First-principles data

| Compound | Space group | Case | Functional | Computed min. direct gap [eV] |
|---|---|---|---|---|
| W2Mo2S5Se3 | Cm | +6.75% shear strain between [001] and [010] | HSE06@PBE | 1.839 |